Calculated properties

hybrid DFT (HSE06) predicts that a (10-10) slab of Pt2PdSn6 (P-3m1) (7.9 Å slab) has a theoretical band gap of 0.0 eV.
PET-MAD-S 1.6 (machine-learned potential) predicts that a (1 1 0) slab of Rh2NiAl3 (P4/mmm) (6.3 Å slab) has a surface energy of 1.9 J/m2.